1. amorphous In-Zn mixed oxide with a molar In-to-Zn ratio of 1:5, H atom (neighbours Zn at 1.72 Å (which has 3 O), Zn at 1.91 Å (4 O); nearest O at 2.48 and 2.59 Å) at interstitial H (charge -1; as H on metal; nearest metals Zn at 1.7 Å, Zn at 1.9 Å, Zn at 2.3 Å, Zn at 2.6 Å and Zn at 3.1 Å): LAK on r2SCAN geometries (remark: such values missed their lab check, which had only other elements; a learned potential made the glass; usually not the lowest form at this charge) ²H QCC (C_Q) 0.050 MHz, η_Q 0.12
2. diamond cubic silicon, W interstitial (Wᵢ), charge +1, spin 1/2, about C3v symmetry, nucleus: Si with 4 Si at 2.36 to 2.47 Å and 1 W at 2.73 Å, 2.73 Å from the atom with the most spin, mean of 3 alike: PBEsol on HSE06 geometries (remark: sensitive to the k-mesh) ∫(ρ↑ − ρ↓) dV over the atom's Voronoi cell 0.039 electrons
3. YF3(010), reaction Y* + 3 F* + Hhfac(g) → Y vacancy + YF2(hfac)(g) + HF(g) at a top Y atom (originally bonded to 8 F), 1.66 nm² cell: HSE06-D3(BJ)//r2SCAN+rVV10 (remark: r2SCAN+rVV10 missed its lab check on which materials etch) total reaction energy per atom removed 5.14 eV
4. Al substituting for Ti at the coincidence interface of C54 TiSi2(001) with Si-terminated 3C-SiC(111), interfacial area of 0.59 nm² per solute, 3:7 surface-cell matching, rotated 10.7°, strains of 1.6% and 1% applied to SiC, a the shortest and c the longest lattice axis: PBEsol (remark: the same calculation in r2SCAN missed its lab check; an idealized interface, with no sites tried inside the SiC) free-surface minus interface segregation energy per solute atom (Rice-Wang, negative = embrittling), with the solute on the TiSi₂ fracture surface -1.06 eV
5. N-doped tetragonal (P42/nmc) ZrO₂ with N on 3.12% of anion sites and charge-compensating O vacancies on 1.56% of O sites, in-plane lattice fixed to that of the (111)-oriented polar phase under 0% biaxial strain, own lowest-energy orientation, Zr₃₂O₆₁N₂ supercell: r2SCAN+rVV10 mean Bader charge on Zr atoms 2.68 e, mean Bader charge on O atoms -1.35 e, mean Bader charge on N atoms -1.74 e
6. clean (110) surface of tungsten, reaction TaCl5 → TaCl4* + Cl*, 1.13 nm² periodic slab, gas held at 10 Pa: transition-state theory on optB88-vdW//r2SCAN+rVV10 (remark: r2SCAN+rVV10 missed its lab check on sticking probabilities; an upper limit; no saddle was found) log10 of the fraction of impinging molecules that react at 250 °C 0.0
7. gallium(III) nitride (P6₃mc), P substituting for N at an a-type threading edge dislocation (TED), Burgers vector 1/3⟨11-20⟩, line along [0001], glide plane (1-100), core structure: 5/7 ring, one defect per 10.4 Å of line: dielectric-dependent r2SCAN hybrid on r2SCAN geometries (remark: the same calculation in r2SCAN missed its lab check in Si) binding energy to the dislocation, positive if they attract, Fermi level 51% of the way up the gap, charge +1 at the core and 0 in the bulk 2.97 eV
8. H/Ru(0001) (1 ML, fcc hollow), Si atom (in C7H20NSi, which has no bond to the surface; bonded to 3 C and N) of reacted SiMe3(NEt2) (turned into C7H20NSi (with H from the slab, with no bond to the surface)), surface concentration Γ = 0.99 nm⁻²: r2SCAN ΔSCF on r2SCAN+rVV10 geometries (remark: not checked against measurements; other products may be lower) initial-state part of the Si 2p3/2 shift (relative to Si bonded to N and 3 C in gaseous SiMe3(NEt2), after adding the adsorbate-free surface's work function) 3.27 eV
9. amorphous InGaZnO4 of low density (5.24 g/cm³), O atom (bonded to 2 In, 1 Ga and 1 Zn at 1.93 to 2.27 Å), defect-free, quenched sample 2: r2SCAN (remark: such values missed their lab check; a learned potential made the glass) ¹⁷O quadrupolar coupling constant C_Q 2.73 MHz, η_Q 0.80
10. PdSi (Pnma), Pd vacancy: LAK + defect scattering theory (remark: not checked against measurements) average residual resistivity per at.% over crystal directions, dilute limit 18.0 μΩ cm per at.%
11. vapor-phase elimination of atomic F from WF₅Cl to give WF₄Cl: PBE0-D3(BJ)//ωB97X-D3(BJ) (remark: not checked against measurements) dissociation energy at 0 K 4.59 eV
12. binding of F⁻ to [MoF₆(H₂O)] in water to give [MoF₇]⁻ and H₂O: r2SCAN-D4/SMD//B3LYP-D4 with no outer waters (remark: the same calculation in ωB97M-V/SMD missed its lab check; the method's mean absolute error on like measurements is 8.8 log units) log K for binding at 25 °C 24.3
13. alpha-quartz silicon dioxide, F incorporated on the O sublattice next to the H interstitial (F(O)–Hᵢ), charge 0, atom: O with 2 Si at 1.59 to 1.60 Å, 2.4 Å from the defect: PBEsol ΔSCF on r2SCAN geometries (remark: such values missed their lab check) ΔBE(O 1s) vs. defect-free bulk -0.21 eV
14. B3 aluminum arsenide, Si incorporated on the Al sublattice (Si(Al)), charge +1, atom: Al with 4 As at 2.45 to 2.50 Å, 4.0 Å from the defect: r2SCAN ΔSCF (remark: such values missed their lab check, which had only other elements) ΔBE(Al 2p) vs. defect-free bulk 0.35 eV, initial-state component of the aluminum 2p XPS chemical shift, referenced to the defect-free host 0.36 eV, final-state term of the Al 2p CLS (referenced to the defect-free bulk) -0.01 eV
15. AlN in the wurtzite structure, (0001) thin film under +2% biaxial strain: G0W0@r2SCAN on r2SCAN+rVV10 geometries (remark: the same calculation in HSE06 missed its lab check) theoretical electronic band gap 5.96 eV
16. interstitial H near the a-HfO₂/a-SiO₂ interface, within amorphous SiO₂, 2.5 Å off interface 2, attached to 1 O in charge state q = +1, to 1 Si in charge state q = -1, electron chemical potential at the VBM of a-HfO₂, H₂ molecules as reference: r2SCAN (remark: one site in one model; not converged with the cell's size; not checked against measurements) E_form(q = -1) 3.08 eV
17. interstitial O₂ molecule in a-InGaZnO of composition In:Ga:Zn = 10:1:1, E_F = E_C, O₂ gas reference, site bordering a void, molecular O₂ with S = 1 for q = 0, O–Zn bond length 2.49 Å, other O without metal bonds: HSE06 (relaxed in HSE06) (remark: a learned potential made the glass; not checked against measurements, and a related check on crystals missed; without dispersion; one site in one model; includes a lasting rearrangement of the glass) E_form, charge state -1 0.80 eV, E_form, charge state -2 -0.10 eV
18. the gas-phase reaction Pt(MeCp)Me3 + H2 → Pt(MeCp)HMe2 + CH4: r2SCAN-D4//PBE0-D3(BJ) (remark: not checked against measurements) molar enthalpy of reaction, Δ_rH_m, at 298 K -70.1 kJ/mol
19. bare Co(0001), band of the symmetric C-H stretch of CH3 bonded to C (one mode per cell) at the reacting site after the step EtSH → SEt* + H* (EtSH dissociates at a bond to H), 0.8 nm² cell: rev-vdW-DF2 (remark: not checked against measurements; the product may have lower forms) IR intensity per cell with the field normal to the surface 4.6 km/mol
20. wurtzite-type CoO(0001) surface with a bridging OH coverage of 5.7 nm⁻² (model of the native oxide of Co), reaction Ru(EtCp)2 → C14H17Ru* + H* (by C-H scission; Ru(EtCp)2 = bis(ethylcyclopentadienyl)ruthenium) at a full inhibitor layer of acetic acid (bound by AcOH + OH* → C2H3O2* + H2O; 5.7 per nm²), supercell area of 1.40 nm²: HSE06-D3(BJ)//r2SCAN+rVV10 (remark: not checked against measurements; a higher saddle may lie on the way) ΔE‡ relative to the separated reactants 2.29 eV, activation barrier from the adsorbed state 2.93 eV, change in transition-state energy due to the inhibitor (inhibited − uninhibited, most favorable site on each) 2.15 eV
21. Ti in place of Hf at the 180° domain wall on (100) in polar orthorhombic (Pca21) HfO2, with the tetragonal pattern kept and the polar layers in register, charge 0, defect at (0, 0, 0) of the non-polar parent's cell, one defect per 51 Å² of wall: r2SCAN+rVV10 shortest Ti bond length at the most stable site at the domain wall 1.86 Å, Bader charge on Ti at the lowest-energy domain-wall site 2.35 e, shortest titanium bond in the energetically preferred domain 1.85 Å, QTAIM (Bader) net charge of Ti in its favored domain 2.36 e
22. the gas-phase dissociative ionization e⁻ + ZnClI → ZnCl + I⁺ + 2 e⁻: B2GP-PLYP-D3(BJ)//ωB97X-D3(BJ) (remark: not checked against measurements) thermochemical threshold E_th(0 K) 13.49 eV
23. gas-phase dissociative ionization e⁻ + RhCp(C2H4) → RhCp + C2H4⁺ + 2 e⁻: PBE0-D3(BJ)//ωB97X-D3(BJ) (remark: not checked against measurements) thermochemical threshold E_th(0 K) 12.06 eV
24. monoclinic gallia, Sb incorporated on the Ga sublattice (Sb(Ga)), Wyckoff 4i, first shell of 6 O, mean neighbour distance 2.00 Å, at the chemical-potential limit most favourable to the defect (Sb: 0 eV, Ga: -1.69 eV, zero = pure element): r2SCAN with HSE06 band edges (remark: not checked against measurements) formation energy (charge +2, Fermi level at VBM) -4.75 eV, formation energy (charge 0, Fermi level at VBM) 2.24 eV, E_form (E_F at midgap) -0.56 eV